Task: estimate the r²SCAN result for an In atom (bonded to 6 O; 3.26 Å from the defect) at interstitial H (charge -1; as a hydroxyl; nearest metals Ga at 2.3 Å, In at 2.8 Å, In at 2.9 Å, In at 3.2 Å and In at 3.3 Å) in amorphous InGaZnO4 (remark: not checked against measurements; a learned potential made the glass; it may ionize in a larger cell; metals trap two of the electrons, and in HSE06 such forms are almost never as stable as charge +1; without the cell's charged background, about 0.2 eV higher per unit of positive charge; with the core hole its sign may differ).
Answer: initial-state In 1s binding-energy shift (relative to its element's mean in the defect-free film) -0.09 eV and initial-state In 1s binding-energy shift (relative to the same atom without the defect) 0.03 eV